DFT results

Task: estimate the r2SCAN result for anti-rutile Ti2N (uniaxially strained by -1.5% along [110]).
Answer: density of states within about 0.2 eV of the Fermi level 0.456 states/eV per atom, energy relative to the unstrained cell 3.474 meV/atom and uniaxial stress, positive in tension -6.053 GPa

Task: estimate the PBEsol+SOC result for MoNbCSn [P-3m1].
Answer: density of states within about 0.2 eV of the Fermi level 0.576 states/eV per atom

Task: estimate the r2SCAN result for Al5 As2 Sb3 [I-4m2, #119] (+1% isotropic strain within the (001) plane) (remark: without LO-TO splitting).
Answer: highest zone-center phonon frequency 355 cm⁻¹

Q: What does r2SCAN give for orthorhombic Cu2GeSe3 [Imm2, #44] (-1% isotropic strain within the (010) plane)?
A: The lattice constant a is 3.947 Å, the lattice constant b is 11.81 Å, the lattice constant c is 5.482 Å, the density is 5.673 g/cm³, the mean distance to the nearest neighbour is 2.378 Å and the shortest distance from Se to its first shell of neighbours is 2.372 Å.
Experiment gives Cu2GeSe3 (Imm2) a = 5.589, c = 5.485 Å (298 K, on the paper's own axes). Experiment gives unstrained Cu2GeSe3 (Imm2) a density of 5.57 g/cm³.

Q: What does PET-MAD-S 1.6 (machine-learned potential) give for O2 Te1 [Fdd2, #43] (+3% biaxial (001) strain at constant perpendicular cell length)?
A: The energy relative to the unstrained cell is 11.00 meV/atom and the mean in-plane stress, positive in tension is 3.469 GPa.

Q: What does HSE06 give for Ta2 V1 [P-3m1, #164]?
A: The calculated band gap is 0.00 eV.

Task: estimate the r2SCAN result for Cu1 Hf1 Ir1 [Cmcm, #63].
Answer: lowest optical phonon at the zone centre (negative if imaginary) 86.43 cm⁻¹

Task: estimate the HSE06 result for O7 Sc3 Ta1 [C2221, #20].
Answer: mean electron effective mass 1.37 electron masses

Q: What does RS-DDH give for O1-NiO2 [P-3m1] (+4.5% shear strain between [11-20] and [0001])?
A: The calculated band gap is 2.37 eV.

Task: estimate the r2SCAN result for SrSnS2 [Pm] (remark: doubtful: the gap is so narrow that the bands may be inverted).
Answer: hole mass (harmonic mean over directions) 0.093 m_e

Q: What does HSE06 give for rhombohedral BaTiO3 (uniaxially strained by -1.6% along [1-100])?
A: The calculated band gap is 3.66 eV.
When unstrained BaTiO3 (perovskite, P4mm) is measured, the band gap is 3.22 eV.

Q: What does PBEsol give for Hg1 Mg2 O3 [R-3m, #166] (remark: without LO-TO splitting)?
A: The highest zone-center phonon frequency is 694 cm⁻¹.

Task: estimate the r2SCAN result for Al1 Co1 Nb1 Ni1 [F-43m, #216] (uniaxial [111] strain of +2%, laterally clamped).
Answer: density of states within about 0.2 eV of the Fermi level 0.685 states/eV per atom, mean Fermi velocity 2.926 10⁵ m/s, spin polarisation near the Fermi level -50.08 %, largest spin moment on one atom 1.485 μB, energy relative to the unstrained cell 5.431 meV/atom and uniaxial stress, positive in tension 6.353 GPa

Q: What does r2SCAN give for As4 Hg2 Si1 Sn1 [I-42m, #121]?
A: The density is 6.698 g/cm³, the mean distance to the nearest neighbour is 2.485 Å, the lattice constant a is 5.854 Å, the lattice constant c is 12.27 Å and the mean distance from the Si site to its 4 nearest neighbours is 2.390 Å.

Q: What does r2SCAN give for YC3O6H3 [R3m, #160]?
A: The formation energy is -1.57 eV per atom.

Q: What does PBEsol give for Au3 P1 S4 [Pmn21, #31] (remark: doubtful: it relaxed to a cell whose proportions differ from the given one's by over 8%)?
A: The lowest optical phonon at the zone centre (negative if imaginary) is -58.30 cm⁻¹, the mean electronic relative permittivity is 9.557 and the long-wavelength refractive index (mean over directions) is 3.091.